DFT results

Calculations on LiSbS2 (R-3m) with GW (G0W0 from PBE) yield a calculated band gap of 1.40 eV.
With r2SCAN meta-GGA, we obtain for BeLa2Sb2Se (P-6m2) a calculated band gap of 0.71 eV.
Calculations on Ga4As3Bi (Pmm2) with LAK yield a calculated band gap of 0.00 eV.
With MS2, we obtain for WReSe4 (P21/m) (at 6 GPa) a calculated band gap of 0.00 eV.